compound & symmetry & system & functional & 50% thermal conductivity accumulation frequency [1/cm] & 90% thermal conductivity accumulation frequency [1/cm] \\
\hline
Ti3O & P-31c & at 600 K & DFT (r2SCAN) & 117 & 222 \\
In$_2$S$_3$ & I4$_1$/amd & at 300 K & DFT (r2SCAN) & 27 & 77 \\